DFT results

Q: What does r2SCAN+rVV10 give for the 180° DW on (10-10) in wurtzite-type Ga0.667Y0.333N (zigzag IDB* wall, 1 random configuration, cell size 216 sites) (remark: not checked against measurements)?
A: The domain wall formation energy per unit area is 173 mJ/m² and the mean ΔEDW,mig (flat wall, single step) is 318 mJ/m².

Task: estimate the HSE06 on r2SCAN+rVV10 geometries result for a 180° domain wall on the (110) plane of Pca2_1 ZrO2 (with the tetragonal pattern kept and the polar layers in register) (remark: not checked against measurements).
Answer: domain wall formation energy per unit area 254.6 mJ/m² and DW motion barrier for a uniform one-step displacement of the whole wall, O confined to its cation tetrahedron 35.9 mJ/m²

Task: estimate the LDA on r2SCAN+rVV10 geometries result for the head-to-tail 90° domain boundary parallel to (101) in orthorhombic HfO2 (space group Pca21) (a twin that exchanges a and c, by the operation (c,-b,a)) (remark: not checked against measurements).
Answer: domain wall formation energy per unit area 640.6 mJ/m² and DW motion barrier for a uniform one-step displacement of the whole wall, O confined to its cation tetrahedron 89.5 mJ/m²

Task: estimate the HSE06 on r2SCAN+rVV10 geometries result for the 180° domain wall on (010) in polar orthorhombic (Pca21) Hf0.5Zr0.5O2 (with the tetragonal pattern reversed and the polar layers shifted by half a cell, cations ordered in planes that alternate along c, at +2% biaxial strain across the polar axis) (remark: not checked against measurements).
Answer: domain wall formation energy per unit area 283.3 mJ/m² and DW motion barrier for a uniform one-step displacement of the whole wall, O confined to its cation tetrahedron 238.3 mJ/m²

Q: What does LDA on r2SCAN+rVV10 geometries give for the 180° DW on (21-30) in wurtzite-type Al0.500Ga0.500N (IDB* structure, kink-kink separation 2.5 cells, kink-mediated wall motion using the existing kinks, one random occupation of 216 sites) (remark: not checked against measurements)?
A: The domain wall formation energy per unit area is 350 mJ/m².

Q: What does r²SCAN give for the 180° domain wall on (10-10) in wurtzite GaN (the zigzag inversion boundary IDB*, at -2% biaxial strain across the polar axis) (remark: not checked against measurements)?
A: The domain wall formation energy per unit area is 360.4 mJ/m², the domain-wall motion barrier per unit wall area is 649.9 mJ/m² and the ΔP across the domain wall is 283.6 μC/cm2.

Q: What does r2SCAN+rVV10 give for the 180-degree domain wall on (11-20) in R3c-phase LiNb0.864Ta0.136O3 (the Y wall, one random arrangement of 220 sites) (remark: not checked against measurements)?
A: The domain wall formation energy per unit area is 156 mJ/m² and the mean ΔEDW,mig (flat wall, single step) is 37 mJ/m².

Task: estimate the r2SCAN+rVV10 result for the 180° DW on (21-30) in wurtzite-type AlN (IDB* model, kink interval 2½ cells, step mechanism: kink motion, biaxial strain (in the plane perpendicular to the polarization axis): +5%) (remark: not checked against measurements).
Answer: domain wall formation energy per unit area 221.8 mJ/m², domain-wall motion barrier per unit wall area 112.1 mJ/m², electric field at which the barrier to whole-wall motion vanishes at 0 K 18 MV/cm and ΔP across the domain wall 222.1 μC/cm2